Q: What does rev-vdW-DF2 give for substitutional Cl at a site 4.3 Å below the Rh(111) surface?
A: The height of Cl above the clean surface's top atoms is -4.42 Å, the displacement of Cl from the lattice site is 0.52 Å, the distance from Cl to the nearest Rh is 2.34 Å, the Bader charge of Cl is -0.33 e and the largest displacement of a host atom is 0.10 Å.

Q: What does rev-vdW-DF2 give for atomic chlorine adsorbed on the aluminum-terminated (110) surface of Al$_{3}$Ta (1.4 Cl/nm², most stable site)?
A: The height of Cl above the clean surface's top atoms is 2.03 Å, the distance from Cl to the nearest Al is 2.40 Å and the Bader charge of Cl is -0.86 e.

Q: What does rev-vdW-DF2 give for stepped Ru(10$\bar{1}$5) with one Ru atom at a depth of 0.8 Å replaced by Cl (structural relaxation displaces chlorine from the site) (remark: metastable, as the impurity lies lower away from the site)?
A: The height of Cl above the clean surface's top atoms is 0.74 Å, the displacement of Cl from the lattice site is 2.37 Å, the distance from Cl to the nearest Ru is 2.41 Å, the Bader charge of Cl is -0.47 e and the largest displacement of a host atom is 0.08 Å.

Q: What does rev-vdW-DF2 give for one chlorine atom incorporated on the silicon sublattice of NiSi at 2.5 Å below the Ni/Si-terminated (111) face (b < a < c setting)?
A: The height of Cl above the clean surface's top atoms is -2.47 Å, the displacement of Cl from the lattice site is 0.14 Å, the distance from Cl to the nearest Ni is 2.30 Å, the Bader charge of Cl is -0.50 e and the largest displacement of a host atom is 0.28 Å.